First-principles data

When the (100) face of D022 TaPd3 in I4/mmm (3.9 Å slab) is calculated with DFT-LDA, the electron work function is 5.26 eV.
When the (100) surface of RhCo in Pmmn (5.2 Å film) is calculated with optB88-vdW, the electron work function is 4.57 eV.
We ran RPBE on the (100) face of alpha-tungsten diphosphide (3.7 Å slab) and found that its electron work function is 4.56 eV.
We ran DFT (PBEsol) on the (11-20) face of hexagonal HfZrN2 in P-6m2 (9.4 Å slab) and found that its electron work function is 3.88 eV.